Simulation summary

formula  symmetry  system  functional  result
Ru5Co2Ni  R-3m  -  r2SCAN meta-GGA  density of states N(E) averaged over approximately E_F ± 0.2 eV 1.054 states/eV per atom; spin polarization near E_F -7.39 %; largest local magnetic moment (spin contribution) 2.130 μB
SbGaO2Se  P4mm  (001) in-plane biaxial strain of -0.75%  DFT (PBEsol)  strong-absorption edge at α = 10 × 10⁴ cm⁻¹ 2.172 eV; reflectivity at 589 nm 34.49 %; n at 589 nm 3.799; extinction coefficient at 589 nm 0.408; n at 193 nm 1.652; extinction coefficient at 193 nm 2.064
Cd4SeTeS2  Amm2  (100) in-plane biaxial strain of +0.8%  DFT (PBEsol)  theoretical minimum direct energy gap 0.202 eV
CaMgZn2Se4  P1  -  HSE06 hybrid DFT  D_calc 3.888 g/cc; average nearest-neighbor distance ⟨d_NN⟩ 2.514 Å; lattice constant a 7.983 Å; length of lattice vector b 8.033 Å; c-axis lattice parameter 8.684 Å
YAg2Zn  C2/c  -  PET-OMat-S (machine-learned potential)  lowest optical-branch frequency at the BZ center (negative for an imaginary mode) 35.67 cm^-1
Ti5CoZn4  P4/mmm  -  PET-OMat-S (machine-learned potential)  G_H 34.51 GPa; Hill Young's modulus E_H 94.34 GPa; elastic stiffness c11 143.3 GPa; elastic stiffness c12 101.5 GPa; elastic stiffness c13 110.2 GPa; elastic stiffness c33 132.2 GPa
WNb2S6  P-6m2  under an applied pressure of 2 GPa  rev-vdW-DF2  density of states N(E) averaged over approximately E_F ± 0.2 eV 0.569 states/eV per atom
NbMo8  I4/mmm  +1% biaxial strain in the (001) plane, other dimensions held  DFT (PBEsol)  density of states N(E) averaged over approximately E_F ± 0.2 eV 0.572 states/eV per atom; strain energy per atom 6.095 meV atom⁻¹; mean biaxial stress (tension positive) 6.097 GPa